compound  space group  case  theory  calculated electronic band gap [eV]
RbPt₂S₃  #166  lattice parameters set to KPt₂S₃ values  rSCAN  1.35
HgPbSTe  R3m  -  mBJ  0.76